| Formula | Space group | Method | Result |
|---|---|---|---|
| La2(CO3)3 | R-3c, rhombohedral | HSE06 | calculated minimum direct band gap 6.24 eV; mass per unit volume 2.93 g/cm³ |
| Ba4Ce3O9(O2) | P-1, triclinic | HSE06 | calculated minimum direct band gap 3.71 eV; calculated band-gap energy (incl. SOC) 3.58 eV |